DFT results

We ran r²SCAN+rVV10 on a free-standing α-PbO₂-type (Pbcn) TiO₂(100) slab with 6 cation layers (indices in the a, b, c = 4.5, 5.5, 4.9 Å setting, adsorbate-free) (remark: not checked against measurements; these methods wrongly put other TiO2 phases below rutile) and found that its energy relative to bulk rutile (P42/mnm) is 455.3 meV per cation and its energy of the parent bulk crystal relative to bulk rutile (P42/mnm) is -26.6 meV per cation.